DFT results

rhombohedral barium metatitanate, Er_Ba center by DFT-r2SCAN (remark: this charge state isn't settled) → shortest Er–O bond length, q = 0 2.25 Å, Δr(Er) from the lattice site, q = 0 0.58 Å